Computed values

Within rev-vdW-DF2, CH<sub>3</sub>O on (CH<sub>3</sub>)<sub>3</sub>CN-precovered Mo(110) (2.9 (CH<sub>3</sub>)<sub>3</sub>CN/nm²) (slab area 1.75 × 10⁻¹⁴ cm² per cell) is found to have a Bader charge on the adsorbate (net) of -0.64 e, a ΔΦ<sub>ads</sub> of -0.17 eV and a highest harmonic wavenumber of the adsorbate of 3023 cm⁻¹. Within rev-vdW-DF2, SiH2CH3 adsorbed on Si-terminated tetragonal MoSi2(112) precovered with 4.0 PF3 per nm² (1.24 nm² cell) (remark: the surface itself rearranges; the layer rearranges into a lower form than its reference; an adsorbed state may be short-lived; the layer has a lower arrangement that the search missed; the search may have missed a lower arrangement of the layer) is found to have a Bader charge on the adsorbate (net) of 0.22 e, a ΔΦ<sub>ads</sub> of 0.57 eV and a highest harmonic wavenumber of the adsorbate of 3056 cm⁻¹. Within rev-vdW-DF2, SiHI<sub>2</sub> adsorbed on Ni-terminated δ-Ni<sub>2</sub>Si(100) (axes b < a < c) precovered with 13.4 Si per nm² (slab area 1.05 × 10⁻¹⁴ cm² per cell) (remark: the surface itself rearranges) is found to have a Bader charge on the adsorbate (net) of -0.14 e, a ΔΦ<sub>ads</sub> of -0.05 eV and a highest harmonic wavenumber of the adsorbate of 2135 cm⁻¹. Within rev-vdW-DF2, Ni(CH2CHCH2) adsorbed on Al-terminated NiAl(100) is found to have a Bader charge on the adsorbate (net) of -2.21 e, a ΔWF on adsorption, 1.0 nm² per adsorbate of -0.22 eV and a highest harmonic wavenumber of the adsorbate of 3074 cm⁻¹. CH<sub>2</sub>CH<sub>2</sub>OH on PF<sub>3</sub>-precovered Ru(0001) (2.9 PF<sub>3</sub>/nm²) (slab area 1.02 × 10⁻¹⁴ cm² per cell) was studied in rev-vdW-DF2, where its Bader charge on the adsorbate (net) equals -0.17 e, its ΔΦ<sub>ads</sub> equals -0.61 eV and its highest harmonic wavenumber of the adsorbate equals 3598 cm⁻¹. Si2H6 adsorbed on Si-terminated CoSi2(111) precovered with 0.7 iPr-dad per nm² (1.49 nm² cell, iPr-dad: 1,4-diisopropyl-1,4-diazabutadiene) was studied in rev-vdW-DF2, where its Bader charge on the adsorbate (net) equals -0.06 e, its ΔΦ<sub>ads</sub> equals 0.11 eV and its highest harmonic wavenumber of the adsorbate equals 2149 cm⁻¹. atomic I adsorbed on Si-terminated MnP-type RhSi(011) (axes b < a < c) precovered with 20.2 Rh per nm² (slab area 1.58 × 10⁻¹⁴ cm² per cell) was studied in rev-vdW-DF2, where its Bader charge on the adsorbate (net) equals -0.06 e, its ΔΦ<sub>ads</sub> equals -0.14 eV and its highest harmonic wavenumber of the adsorbate equals 124 cm⁻¹. PH* on Al/Cu-terminated θ-CuAl<sub>2</sub>(101) was studied in rev-vdW-DF2, where its Bader charge on the adsorbate (net) equals -1.06 e, its ΔWF on adsorption, 1.41 nm² per adsorbate equals -0.05 eV and its highest harmonic wavenumber of the adsorbate equals 2273 cm⁻¹. Within rev-vdW-DF2, adsorbed H<sub>2</sub>O on Si-terminated Mo<sub>3</sub>Si(110) carrying 11.8 pre-adsorbed O per nm² (slab area 1.35 × 10⁻¹⁴ cm² per cell) (remark: the surface itself rearranges; an adsorbed state may be short-lived; the layer has a lower arrangement that the search missed) is found to have a Bader charge on the adsorbate (net) of -0.02 e, a ΔΦ<sub>ads</sub> of -0.50 eV and a highest harmonic wavenumber of the adsorbate of 3612 cm⁻¹. Within rev-vdW-DF2, SiH3Cl adsorbed on Ru/Si-terminated CsCl-type RuSi(110) precovered with 2.1 tmm per nm² (0.97 nm² cell, tmm: trimethylenemethane) (remark: it may split as it lands) is found to have a Bader charge on the adsorbate (net) of -0.02 e, a ΔΦ<sub>ads</sub> of 0.17 eV and a highest harmonic wavenumber of the adsorbate of 2154 cm⁻¹. Within r²SCAN+rVV10, PH3 adsorbed on fluorinated MgO(111), with 13.1 bridging F per nm² (coverage 1.09 per nm², intact) is found to have a Bader charge on the adsorbate (net, positive for electron loss) of 0.01 e and a change in vacuum level on adsorption of -0.06 eV. CH3CH(CH3)OH adsorbed on Rh(111) precovered with 3.0 CH2CHCH2 per nm² (1.01 nm² cell) was studied in rev-vdW-DF2, where its Bader charge on the adsorbate (net) equals -0.07 e, its ΔΦ<sub>ads</sub> equals 0.16 eV and its highest harmonic wavenumber of the adsorbate equals 3301 cm⁻¹. adsorbed TDMAHf on an adsorbate-free InAs(110) surface (molecularly adsorbed at 0.64 per nm²) was studied in r²SCAN+rVV10, where its Bader charge on the adsorbate (net, positive for electron loss) equals 0.10 e and its change in vacuum level on adsorption equals -0.94 eV. Within r²SCAN+rVV10, Si(OEt)4 adsorbed on bare θ-TaN(0001), ending in Ta (molecularly adsorbed at 1.12 per nm²) (remark: the surface is metastable, as it has a lower form; at best metastable, as a reacted form is lower in r2SCAN+rVV10) is found to have a Bader charge on the adsorbate (net, positive for electron loss) of -1.32 e and a change in work function on adsorption (ΔΦ) of -2.10 eV. MgCp2 adsorbed on bare monoclinic HfO2(-111) (coverage 0.76 per nm², intact) was studied in r²SCAN+rVV10 (remark: partly dissociated, with a bond stretched by over 18%), where its Bader charge on the adsorbate (net, positive for electron loss) equals 0.33 e and its change in vacuum level on adsorption equals -0.23 eV. Ir(100) with adsorbed CCCHO was studied in rev-vdW-DF2, where its Bader charge on the adsorbate (net) equals -0.89 e, its ΔWF on adsorption, 1.19 nm² per adsorbate equals -0.28 eV and its highest harmonic wavenumber of the adsorbate equals 3030 cm⁻¹. Within r²SCAN+rVV10, iPrOH adsorbed on Si(111), with one CH3 on each top Si atom (coverage 0.87 per nm², intact) is found to have a Bader charge on the adsorbate (net, positive for electron loss) of -0.01 e and a change in vacuum level on adsorption of 0.05 eV. Within rev-vdW-DF2, SiH3SiH2SiH2 adsorbed on Si-terminated IrSi(011) (axes b < a < c) precovered with 4.4 PF3 per nm² (slab area 1.57 × 10⁻¹⁴ cm² per cell) is found to have a Bader charge on the adsorbate (net) of 0.81 e, a ΔΦ<sub>ads</sub> of -0.21 eV and a highest harmonic wavenumber of the adsorbate of 2288 cm⁻¹. the PH<sub>3</sub>/α-Al<sub>2</sub>O<sub>3</sub>(1-102) adsorption system, bare surface (molecularly adsorbed at 0.82 per nm²) was studied in r²SCAN+rVV10, where its Bader charge on the adsorbate (net, positive for electron loss) equals 0.02 e and its change in vacuum level on adsorption equals -0.56 eV. atomic C adsorbed on Si-terminated NiSi2(111) precovered with 7.8 CO per nm² (1.15 nm² cell) was studied in rev-vdW-DF2 (remark: the surface itself rearranges; the layer has a lower arrangement that the search missed; the layer is metastable), where its Bader charge on the adsorbate (net) equals -2.12 e, its ΔΦ<sub>ads</sub> equals 0.08 eV and its highest harmonic wavenumber of the adsorbate equals 617 cm⁻¹. Within rev-vdW-DF2, SiHCH<sub>3</sub> adsorbed on the Si/Ti termination of Ti<sub>5</sub>Si<sub>3</sub>(0001) (remark: the program warned about an electronic state) is found to have a Bader charge on the adsorbate (net) of -0.81 e, a ΔWF on adsorption, 1.44 nm² per adsorbate of -0.07 eV and a highest harmonic wavenumber of the adsorbate of 3035 cm⁻¹. Within rev-vdW-DF2, ScI<sub>3</sub>* on Al/Sc-terminated Al<sub>3</sub>Sc(111) precovered with 16.4 Al*/nm² (slab area 1.16 × 10⁻¹⁴ cm² per cell) (remark: the surface itself rearranges) is found to have a Bader charge on the adsorbate (net) of -0.62 e, a ΔΦ<sub>ads</sub> of 0.22 eV and a highest harmonic wavenumber of the adsorbate of 200 cm⁻¹. CH3N(CH3)CH2CH2NCH3 adsorbed on Al-terminated Ni2Al3(10-11) was studied in rev-vdW-DF2, where its Bader charge on the adsorbate (net) equals -1.03 e, its ΔWF on adsorption, 1.21 nm² per adsorbate equals -1.06 eV and its highest harmonic wavenumber of the adsorbate equals 3029 cm⁻¹. the SiCl<sub>4</sub> adsorbate on the Si termination of TaSi<sub>2</sub>(10-12) with an existing CH<sub>3</sub> adlayer (6.5 CH<sub>3</sub> nm⁻²) (slab area 1.53 × 10⁻¹⁴ cm² per cell) was studied in rev-vdW-DF2 (remark: the surface itself rearranges), where its Bader charge on the adsorbate (net) equals -0.01 e, its ΔΦ<sub>ads</sub> equals -0.03 eV and its highest harmonic wavenumber of the adsorbate equals 596 cm⁻¹. HNMe2 adsorbed on bare 4H-SiC(11-20) (molecularly adsorbed at 0.93 per nm²) was studied in r²SCAN+rVV10, where its Bader charge on the adsorbate (net, positive for electron loss) equals -0.01 e and its change in vacuum level on adsorption equals -1.20 eV. SiH<sub>2</sub>I adsorbed on Si-terminated PtSi(011) (axes b < a < c) precovered with 17.7 Pt per nm² (slab area 1.58 × 10⁻¹⁴ cm² per cell) was studied in rev-vdW-DF2 (remark: the surface itself rearranges; an adsorbed state may be short-lived), where its Bader charge on the adsorbate (net) equals 0.98 e, its ΔΦ<sub>ads</sub> equals -0.41 eV and its highest harmonic wavenumber of the adsorbate equals 2141 cm⁻¹. the Al(C<sub>2</sub>H<sub>5</sub>)<sub>3</sub> adsorbate on the Al termination of Al<sub>3</sub>Ta(110) with an existing CH<sub>3</sub>O adlayer (8.6 CH<sub>3</sub>O nm⁻²) (slab area 1.4 × 10⁻¹⁴ cm² per cell) was studied in rev-vdW-DF2 (remark: the layer has a lower arrangement that the search missed), where its Bader charge on the adsorbate (net) equals 0.00 e, its ΔΦ<sub>ads</sub> equals 0.11 eV and its highest harmonic wavenumber of the adsorbate equals 2987 cm⁻¹. cyclo[C(CH<sub>3</sub>)CHCCHCH] adsorbate on Al-terminated D023-ZrAl<sub>3</sub>(110) was studied in rev-vdW-DF2, where its Bader charge on the adsorbate (net) equals -1.48 e, its ΔWF on adsorption, 1.47 nm² per adsorbate equals 0.03 eV and its highest harmonic wavenumber of the adsorbate equals 3110 cm⁻¹. CHNH adsorbed on Al/Ru-terminated RuAl(110) was studied in rev-vdW-DF2, where its Bader charge on the adsorbate (net) equals -0.86 e, its ΔWF on adsorption, 1.01 nm² per adsorbate equals -0.41 eV and its highest harmonic wavenumber of the adsorbate equals 3342 cm⁻¹.